{"formula": "equilibrium [MoO3(OH)]⁻ + C7H6O3 ⇌ [MoO2(C7H4O3)(OH)(H2O)]⁻ in aqueous solution", "case": "ligand, in any protonation state: salicylate", "xc": "r²SCAN-D4/SMD//B3LYP-D4 with no outer waters", "remark": "not checked against measurements, and ωB97M-V/SMD's mean absolute error on binding constants is 9.3 log units", "log10 of the equilibrium constant at 25 °C": -1.7}
{"formula": "equilibrium [MoO3(OH)]⁻ + C4H6O5 ⇌ [MoO2(C4H4O5)(OH)(H2O)]⁻ in aqueous solution", "case": "ligand, in any protonation state: L-malate", "xc": "r²SCAN-D4/SMD//B3LYP-D4 with 12 explicit outer waters", "remark": "not checked against measurements, and ωB97M-V/SMD's mean absolute error on binding constants is 2.5 log units", "log10 of the equilibrium constant at 25 °C": 2.4}
{"formula": "reaction [Zr(OH)2(H2O)6]²⁺ + C9H7NO ⇌ [Zr(C9H6NO)(OH)(H2O)4]²⁺ + 3 H2O in aqueous solution", "case": "ligand, in any protonation state: 8-hydroxyquinolinate", "xc": "PBE0-D3(BJ)/SMD//B3LYP-D4 with no outer waters", "remark": "not checked against measurements, and ωB97M-V/SMD's mean absolute error on binding constants is 9.3 log units", "log10 of the equilibrium constant at 25 °C": 9.3}
{"formula": "substitution equilibrium [Ge(OH)6]²⁻ + C4H6O5 ⇄ [Ge(C4H3O5)(OH)3]²⁻ + 3 H2O in aqueous medium", "case": "ligand, in any protonation state: L-malate", "xc": "r²SCAN-D4/SMD//B3LYP-D4 with 12 explicit outer waters", "remark": "not checked against measurements, and ωB97M-V/SMD's mean absolute error on binding constants is 2.5 log units", "log10 of the equilibrium constant at 25 °C": 13.8}